First-principles data

Task: estimate the LAK on r2SCAN geometries result for an O atom (bonded to 1 In and 1 Ga; to 1 In and 2 Ga without the defect; 1.40 Å from the defect) at an O vacancy with two H 2.1 and 4.1 Å away (charge +2; as one H on metal and a hydroxyl; the missing O was bonded to 1 In and 2 Ga; the metals nearest to the vacant site are Ga at 2.4 Å, In at 2.5 Å, Ga at 2.6 Å, In at 3.2 Å and In at 3.3 Å) in a-In–Ga–Zn–O with cation ratio In:Ga:Zn = 3:2:1 (remark: such values missed their lab check; a learned potential made the glass).
Answer: ¹⁷O quadrupolar coupling constant C_Q -4.69 MHz

Task: estimate the r2SCAN+rVV10 result for α-In2Se3-like monolayer In2S3 (in a form with sixfold metals and the middle anion off-centre, on the polar form's lattice) (remark: not checked against measurements).
Answer: ΔE relative to the polar phase -25.54 meV per 5-atom cell

Q: What does r2SCAN with a full core hole give for the O atom (of those within 4 Å) whose 1s level changes most at an O vacancy (charge +2) in a-In-Ga-O (cation ratio In:Ga = 1:5) (remark: such values missed their lab check; a learned potential made the glass; some sites aren't minima in HSE06; most sites include a lasting rearrangement of the glass)?
A: The shift of the intensity-weighted mean energy of the oxygen K-edge absorption from the same atom's defect-free value, averaged across 38 sites is -0.25 eV, the O K-edge XANES centroid shift vs. the same atom without the defect (min of 38 sites) is -0.76 eV, the O K-edge XAS center-of-mass shift relative to the same atom with no defect (top of the range over 38 sites) is 0.27 eV, the site-to-site variation in the centroid shift of the oxygen K-edge absorption spectrum (1σ, 38 sites) is 0.25 eV, the per-atom defect-induced shift of the O K-edge centroid, averaged over the 4 O sites coordinated by 2 Ga is -0.47 eV and the per-atom defect-induced shift of the O K-edge centroid, averaged over the 20 O sites coordinated by 3 Ga is -0.23 eV.

Task: estimate the rev-vdW-DF2//r2SCAN+rVV10 result for the reaction N-InMe2* + N2H4 → N-InMe(NHNH2)* + CH4 (co-reactant's ligand exchange; following N-H* + InMe3 → N-InMe2* + CH4; the grafted In is bonded to one N and two NH2 of the surface) on β-Si3N4(0001) with 6.0 NH2 and 6.0 NH per nm² (1.50 nm² cell) (remark: not checked against measurements).
Answer: energy of reaction ΔEr (reactants and products both separated) -0.51 eV, net energy change from isolated reactants to isolated products at the most favorable site examined -0.89 eV, ΔE (separated reactants → adsorbed products, before desorption) -0.69 eV and gaseous product desorption energy 0.19 eV

Task: estimate the RPBE on r2SCAN geometries result for interstitial Cu in Ni3Si (Pm-3m) (remark: not checked against measurements; it pushes an atom of Ni off its site).
Answer: E_sol(Cu) vs. bulk Cu 3.52 eV

Q: What does TASK give for C on Ga's site with added H near the interface of Si3N4 on the polar faces of GaN (0.5 Å into the GaN from interface 1, the Ga face, (0001), of GaN against Si3N4) (remark: one site in one model; shallow levels aren't counted; includes a wider rearrangement of the stack)?
A: The equilibrium charge state with EF = E_VBM of GaN is 2 e and the stable charge state at the CBM of GaN is -1 e.

Task: estimate the r²SCAN result for an extra Ru atom in amorphous As2Se3 (charge +1, Fermi level at mid-gap, mean over cells' lowest sites) (remark: not checked against measurements; a learned potential made the glass; the guest binds to a flaw of the glass in some cells).
Answer: E_sol vs. bulk Ru 0.08 eV and solution energy with a gas-phase Ru atom as reference -6.20 eV

Task: estimate the ωB97M-V//r2SCAN+rVV10 result for the etch step (*O)3SiF + HF(g) + NH3(g) → (*O)2SiF2 + *OH + NH3(g) (HF breaking the Si-O back bond, with NH3 as the proton's relay) on amorphous SiO2 (4.1 OH/nm²) (at a site where one Si atom starts bonded to F at 1.59, O at 1.60, O at 1.63, O at 1.63 Å, 1.45 nm² cell) (remark: r2SCAN+rVV10 missed its lab check on barriers; one patch of a glass that a learned potential made; one site of one small amorphous model; the reference surface relaxed to a lower form; the surface is metastable, as it has a lower form).
Answer: activation barrier relative to the adsorbed state 0.49 eV, ETS − E_separated reactants -1.00 eV and ETS − E_products(ads) 0.70 eV

Task: estimate the binary-encounter-Bethe (BEB) theory on G0W0 levels//ωB97X-D3(BJ) result for gaseous MoCp2F2 (name: bis(cyclopentadienyl)difluoromolybdenum) (remark: not checked against measurements).
Answer: total electron ionization cross section at 50 eV 29.6 Å², total electron ionization cross section at 70 eV 31.7 Å², total electron ionization cross section at 100 eV 31.3 Å², total electron ionization cross section at 200 eV 25.4 Å², total electron ionization cross section at 500 eV 15.2 Å² and total electron ionization cross section at 1000 eV 9.31 Å²

Q: What does r2SCAN+rVV10 give for a shorted capacitor of polar (Pca21) ZrO2 (001) between W(110) electrodes (8 cation planes thick, bcc W strained to fit the film, abrupt single-domain model, polarization counted from cubic fluorite, with 1/2 O removed for each outermost cation at its top interface) (remark: not checked against measurements; such voltages were far off in lab checks, mostly with the wrong sign)?
A: The internal bias voltage at zero displacement field (top minus bottom electron barrier height) is -0.34 V.

Task: estimate the PBE0-D3(BJ)/SMD//B3LYP-D4 result for the aqueous oxidation of the Si-As bond of SiF3-AsH2 (a cluster model of arsenic-doped silicon) by peracetic acid (3 further explicit waters, etchant at 1 mol/L, multistep oxidation) (remark: this method missed its lab check; the change with temperature is unreliable).
Answer: decadic logarithm of the Eyring–Polanyi rate per bond in s⁻¹ at 80 °C with etchant at 1 mol dm⁻³ 3.8

Q: What does r2SCAN on r2SCAN+rVV10 geometries give for a surface O atom (bonded to Mo of the adsorbate; accepting an H bond from O; 1.6 Å above the adsorbate-free surface's top heavy atom) beside reacted MoF6 (split into F5MoO (with O from the slab, on Ga) and F (on Ga)) on (010) β-Ga2O3 hydroxylated to 5.8 bridging and 5.8 terminal OH/nm² (coverage 0.73 per nm²) (remark: other products may be lower)?
A: The ground-state q_Bader(O) is -0.83 e and the q_Bader(O) with the core hole (hole charge included) is -0.55 e.

Q: What does HSE give for Ca on Al's site next to S on N's site in wurtzite AlN (P63mc) (charge +1, spin 1/2, about Cs symmetry)?
A: The total aluminum spin population is -0.01 electrons, the total calcium spin population is 0.05 electrons, the total nitrogen spin population is 0.96 electrons and the total sulfur spin population is 0.00 electrons.

Task: estimate the HSE06 on r2SCAN geometries result for an O atom (bonded to 1 In and 3 Zn; 3.39 Å from the defect) at interstitial H (charge +1; as a hydroxyl; nearest metals Zn at 2.3 Å, Zn at 2.4 Å, In at 2.7 Å, Zn at 2.9 Å and Zn at 3.2 Å) in a-In-Zn-O (cation ratio In:Zn = 1:3) (remark: such values missed their lab check; a learned potential made the glass; includes a lasting rearrangement of the glass).
Answer: ¹⁷O quadrupolar coupling constant C_Q 2.42 MHz

Task: estimate the LC-ωPBE-D3(BJ)/SMD//B3LYP-D4 result for HCl-mediated Ti–O bond scission in the TiO2 model cluster Ti(OH)F2-OTi(OH)3 in water (3 further explicit waters, etchant at 1 mol/L, its parts already together, a path on which the metal first binds the new group) (remark: this method missed its lab check; the vibrations don't confirm a saddle; the metal has fewer neighbors than in many solids, so may react far more easily than its film; the metal may hold too few waters; ωB97M-V's barriers on metals are below measured ones; forms with a further bridge, which can be much lower, were left out).
Answer: ΔG‡(25 °C, largest rise from reactants or any earlier minimum, incl. off-path) 45.1 kJ mol⁻¹ and log10 of the per-bond transition state theory rate in s⁻¹ at 25 °C with 1 M preformed etchant complex 4.9

Q: What does ωB97M-V/SMD//B3LYP-D4 give for the first transition state in the aqueous cleavage of the Ge-Si bond of Ge(OH)2-Si on an edge of a ten-atom cage cut from silicon and capped with H, as on a (100) face, with Si elsewhere (a cluster model of SiGe) by F⁻ (3 further explicit waters, etchant at 1 mol/L, associative path; at this point: Ge-F forms)?
A: The Ge-Si WBO (bond to leaving group) is 0.92, the IAO partial charge of the central Ge is 0.89 e, the IAO atomic charge on the departing Si atom is 0.05 e and the Wiberg bond index of the forming Ge–F bond is 0.09.